DFT results

PBE gives Ga4NP3 in P-4m2 (+4.5% shear strain between [100] and [001]) a lowest optical phonon at the zone centre (negative if imaginary) of 83.47 cm⁻¹. revPBE+D3(BJ) gives tetragonal RbTlO in P4/nmm, tetragonal (remark: doubtful: it relaxed to a cell whose proportions differ from the given one's by over 8%) a formation energy of -0.81 eV per atom. PBE predicts that monoclinic CsRbGe2Cl6 in Pm, monoclinic has a computed band gap of 3.81 eV. PBEsol predicts that hexagonal LuAl3C3 in P63/mmc, hexagonal has a volume of 12.0 Å³ per atom. PET-OMat-S (machine-learned potential) gives Al3PAsSb in Imm2 (remark: without LO-TO splitting) a highest zone-center phonon frequency of 392 cm⁻¹. Tersoff (force field) predicts that rhombohedral SiGe in R-3m, rhombohedral (-0.75% (0001) biaxial strain) has an energy relative to the unstrained cell of 1.515 meV/atom and a mean in-plane stress, positive in tension of -1.536 GPa. PBE+SOC gives tetragonal WGe2 in I4/mmm, tetragonal (-0.5% (100) biaxial strain) a density of states within about 0.2 eV of the Fermi level of 0.266 states/eV per atom and a mean Fermi velocity of 4.523 10⁵ m/s. PET-OMat-S (machine-learned potential) predicts that tetragonal IrCu2Al3 in P4/mmm, tetragonal has an elastic constant C44 of 93.02 GPa and a Poisson's ratio (Hill average) of 0.400. LDA predicts that a sheet of InSbSTe2 has a formation energy of -0.21 eV per atom. PBE predicts that orthorhombic GaAlNAs in Pmm2, orthorhombic (+1.5% strain along the [100] axis, no transverse cell relaxation) (remark: doubtful) has a density of states within about 0.2 eV of the Fermi level of 0.142 states/eV per atom. PBE predicts that cubic ZnFe2S4 in Fd-3m, cubic has a net magnetic moment of 0.29 μB per atom. RPBE gives orthorhombic SnHf2N4 in Imma, orthorhombic a computed band gap of 1.55 eV. PBEsol predicts that orthorhombic FeCoPtNi in Pmmm, orthorhombic (+1.2% (010) biaxial strain) has a lattice constant a of 3.627 Å, a lattice constant b of 3.556 Å, a lattice constant c of 3.729 Å, a density of 12.73 g/cm³, a mean distance to the nearest neighbour of 2.540 Å and a shortest distance from Co to its first shell of neighbours of 2.540 Å. In the lab, ZnO (P63mc) shows a bulk modulus of 139.4 GPa (adiabatic). LDA+U predicts that tetragonal ZnO in P42/mnm, tetragonal has a bulk modulus of 154 GPa. revPBE+D3(BJ) gives orthorhombic InAlPSb in Pmm2, orthorhombic a lowest optical phonon at the zone centre (negative if imaginary) of 59.27 cm⁻¹. PBE predicts that orthorhombic NbV3O8 in Cmmm, orthorhombic has a density of states within about 0.4 eV of the Fermi level of 0.451 states/eV per atom, a spin polarisation near the Fermi level of 92.09 % and a largest spin moment on one atom of 1.068 μB.